First-principles data

Crystal	Functional	Remark	Result
Mo(110)/BaO-terminated BaTiO$_3$(001)	r2SCAN+rVV10 with HSE06 band edges	the interface didn't stay intact	electron Schottky barrier 0.65 eV
Pbcn MgTe2O5(010) on P-3m1 Pd3P2S8(0001)	r2SCAN+rVV10	-	ideal work of separation (W$_{sep}$) 0.13 J/m^2; smallest cross-interface atomic separation 2.80 Å; interface dipole 0.92 eV
P4/mmm Ba2Nb5O9(001) on Pm-3m HoHg(100)	r2SCAN+rVV10	-	ideal work of separation (W$_{sep}$) 2.70 J/m^2; smallest cross-interface atomic separation 2.32 Å; contact potential -0.58 eV
GaAs$_{0.1875}$P$_{0.625}$Sb$_{0.1875}$–GaP heterointerface grown on GaP(001)	HSE06 + spin-orbit coupling	-	CBO (GaP − GaAs$_{0.1875}$P$_{0.625}$Sb$_{0.1875}$) 0.160 eV; VBO (GaAs$_{0.1875}$P$_{0.625}$Sb$_{0.1875}$ − GaP) 0.684 eV; calculated band gap E$_g$ of GaAs$_{0.1875}$P$_{0.625}$Sb$_{0.1875}$ 1.374 eV; calculated band gap E$_g$ of GaP 2.218 eV
Ge(110) on top of AlF$_3$(10$\bar{1}$4)	r2SCAN+rVV10 with HSE06 band edges	-	VBO (Ge − AlF$_3$) 7.66 eV; CBO (Ge − AlF$_3$) -2.41 eV
a-HfO$_2$/largely disordered IrSr interface	r2SCAN	a learned potential made the glass	work function Φ of the detached electrode 2.688 eV; unrelaxed W$_{sep}$ 3.186 J/m^2
WSe$_2$(0001)/ZnCN$_2$(110) stack	r2SCAN+rVV10	-	ideal work of separation (W$_{sep}$) 0.30 J/m^2; smallest cross-interface atomic separation 3.15 Å; interface dipole -0.05 eV
Si(111)/RuB$_2$ interface	r2SCAN	-	interface energy 1.00 J/m^2